Calculated properties

Task: estimate the DFT-r2SCAN result for monoclinic SmDy3S6 (P2_1/m).
Answer: electron mass (along b) 0.42 m_e, electron mass (at 3° from the normal to the ab plane) 0.93 m_e and electron mass (at 3° from a) 1.8 m_e

Task: estimate the DFT-r2SCAN result for rhombohedral Mg2Co3Si (R-3m).
Answer: log moment slope with log volume 0.88 and hydrostatic bulk modulus 128 GPa

Q: What does r2SCAN+rVV10 give for Tl2Po5 (C2/m)?
A: The unscreened plasma energy of free electrons is 3.79 eV, the least unscreened plasma energy over polarisations is 2.45 eV, the lowest plasmon is 12.68 eV, the plasmonic quality −ε1/ε2 at 633 nm is 0.03, the sunlight absorbed by an opaque piece is 42 % and the daylight through a 10 nm film is 22 %.

Task: estimate the r2SCAN+U result for CuMg14CoO16 (Pmmm).
Answer: mean Bader basin volume (Cu) 8.8 Å³, mean Bader basin volume (Mg) 4.5 Å³, mean Bader basin volume (Co) 8.9 Å³ and mean Bader basin volume (O) 13.6 Å³

Q: What does DFT-r2SCAN give for tetragonal LaScSn (I4/mmm)?
A: The shear modulus is 36.7 GPa, the Young's modulus is 91.2 GPa, the Poisson ratio is 0.24, the density is 5.64 g/cm³, the hydrostatic bulk modulus is 58.9 GPa and the universal anisotropy index is 0.37.

Task: estimate the r2SCAN+rVV10 result for monoclinic SiSeS (P2_1/c).
Answer: quadrupole coupling size (S) 21.6 MHz and highest NQR line (S) 11.5 MHz

Task: estimate the DFT-r2SCAN result for rhombohedral Pd3PtAl3Si (R3).
Answer: nearest neighbours (Pt–Si) 2.48 Å, nearest neighbours (Pd–Si) 2.51 Å and nearest neighbours (Pd–Al) 2.59 Å

Task: estimate the DFT-r2SCAN result for tetragonal BaMg2AgZn (I4mm).
Answer: elastic constant (C11) 47.9 GPa, elastic constant (C12) 28.9 GPa, elastic constant (C13) 30.8 GPa, elastic constant (C33) 53.7 GPa, elastic constant (C44) 19.5 GPa and elastic constant (C66) 11.0 GPa